α-aluminum(III) oxide, complex of substitutional F on the O site and substitutional Hf on the Al site, most stable configuration of each charge state
functional: HSE
remark: the supercell may bias an open shell's anisotropy; not checked against measurements
lowest diagonal component of the elastic dipole tensor in its principal axes, for charge state -1 and a Fermi level at the valence band edge (positive if it swells the crystal): 14.1 eV
middle eigenvalue of the elastic dipole tensor, charge state -1, E_F at the valence band maximum (positive for lattice expansion): 25.5 eV
largest principal elastic dipole component, q = -1, Fermi level referenced to and set at the VBM (positive sign for lattice dilation): 34.9 eV

β-Ga2O3 (space group C2/m), Ca on Ga's site next to Sn on Ga's site, in its lowest form at each charge
functional: HSE
remark: the supercell may bias an open shell's anisotropy; not checked against measurements
lowest diagonal component of the elastic dipole tensor in its principal axes, for charge state +1 and a Fermi level at the valence band edge (positive if it swells the crystal): 17.5 eV
middle eigenvalue of the elastic dipole tensor, charge state +1, E_F at the valence band maximum (positive for lattice expansion): 22.0 eV
largest principal elastic dipole component, q = +1, Fermi level referenced to and set at the VBM (positive sign for lattice dilation): 25.7 eV